Computed values

Calculations on the (11-20) surface of TaNbC2 (P-6m2) (7.4 Å film) with GGA-PBEsol yield an E_surf of 2.52 J m⁻². With r²SCAN, we obtain for scheelite thorium orthogermanate(001) (14.3 Å slab) an E_surf of 1.08 J m⁻².